First-principles data

As measured, ZrSiS (P4/nmm) has a = 3.55, c = 8.07 Å (PbFCl type, X-ray diffraction). According to r2SCAN, ZrSiS (space group P4/nmm, #129) has a length of lattice vector a of 3.557 Å and a length of lattice vector c of 8.107 Å. According to r2SCAN, the (110) surface of RhTaO4 (space group I4_1md, #109) (film 4.7 angstroms in thickness) has a VBM depth below vacuum of 7.50 eV. According to PBE, I substituting for Te (next to 3 Sb) in GeSb2Te4 (space group R3m) (1 in 16) has a ΔE_sub of 0.26 eV. According to PBEsol, MgZn4SeTe4 (space group Imm2, #44) has a mh* (harmonic average over directions) of 0.232 mₑ.